Computed values

Q: What does r2SCAN+rVV10 give for the (10-10) face of Sc6ZnTe2 (P-62m)?
A: The work function φ is 3.54 eV.

Q: What does the study of adsorption in HSE06 (starting from r2SCAN+rVV10's structures) give for the (110) face of half-Heusler TaRuSb (slab: large)?
A: The energy of adsorption of NH3 from the Heyd–Scuseria–Ernzerhof (HSE06) functional is -1.29 eV.

Task: estimate the DFT (r2SCAN) result for Nb20Ge14C (P-31m).
Answer: net magnetization 0.00 μ_B/atom

Q: What does DFT (r2SCAN) give for CaBiO2Cl (P21/m)?
A: The elongation ratio of the Wulff shape is 1.157, the flatness of the Wulff polyhedron is 1.8, the largest {hkl} Wulff area fraction is 28 %, the Wulff-averaged surface energy is 0.45 J m⁻², the energy of formation for a particle 5 nanometres in size is -2.154 eV per atom and the equilibrium crystal shape (ECS) sphericity Ψ is 0.83.